Computed values

## amorphous mixed oxide of indium, gallium and zinc in the atomic proportions 1:4:1, Ga atom (bonded to 4 O; 3.24 Å from the defect) at an O vacancy holding two H (charge +2; as one H on metal and a hydroxyl; the missing O was bonded to 3 Ga and 1 Zn; nearest metals Ga at 1.8 Å, Ga at 2.0 Å, Ga at 2.4 Å, Zn at 2.7 Å and Ga at 3.5 Å)
r²SCAN results
remark: such values missed their lab check; a learned potential made the glass
quadrupole coupling C_Q of ⁷¹Ga: 9.0 MHz
field-gradient asymmetry η: 0.76

## amorphous In-Ga mixed oxide with a molar In-to-Ga ratio of 1:2, Ga atom (bonded to 4 O at 1.78 to 1.93 Å), defect-free, melt-quenched sample 6
r²SCAN results
remark: such values missed their lab check; a learned potential made the glass
quadrupole coupling C_Q of ⁷¹Ga: 18.3 MHz
field-gradient asymmetry η: 0.81

## amorphous Ga-Zn mixed oxide with a molar Ga-to-Zn ratio of 5:1, Ga atom (bonded to 4 O; 3.44 Å from the defect) at interstitial H (charge -1; as a hydroxyl; nearest metals Ga at 2.4 Å, Ga at 2.5 Å, Ga at 2.6 Å, Ga at 3.1 Å and Ga at 3.2 Å)
r²SCAN results
remark: such values missed their lab check; a learned potential made the glass; metals trap two of the electrons; includes a lasting rearrangement of the glass
quadrupole coupling C_Q of ⁷¹Ga: -10.5 MHz
field-gradient asymmetry η: 0.79

## amorphous In-Ga oxide (In:Ga = 1:5), Ga atom (bonded to 5 O at 1.92 to 2.03 Å), defect-free, quenched sample 6
HSE06 on r2SCAN geometries results
remark: such values missed their lab check; a learned potential made the glass; the sign means little, as η is near 1
quadrupole coupling C_Q of ⁷¹Ga: 17.1 MHz